Calculated properties

compound	symmetry	theory	calculated energy gap [eV]	lab value
orthorhombic Tl3SeI	Cmcm	DFT-HSE06	0.59	-
NiCr2S4	C2/m	DFT-r2SCAN	0.44	-
rhombohedral RbICl2	R-3m	DFT-HSE06	3.11	-
hexagonal InHf4C2S	P-6m2	DFT-r2SCAN	0.00	-
cotunnite (PbCl2)	Pnma	DFT-HSE06	4.81	band gap 4.88 eV (orthorhombic, 298 K)
CsIBr2	Pnma	DFT-HSE06	3.14	-
Ba2TiSnO6	Fm-3m	DFT-HSE06	4.49	-
orthorhombic Pd2B	Pnnm	DFT-r2SCAN	0.00	-
KTeSe	P41212	DFT-HSE06	2.14	-
tetragonal Ga2MgTe4	I-4	DD-RSH-CAM with spin-orbit coupling	2.15	-
PbPdF4	I4/mcm	DFT-HSE06	3.05	-
monoclinic TlBr2F	C2/m	r2SCAN+rVV10	1.87	-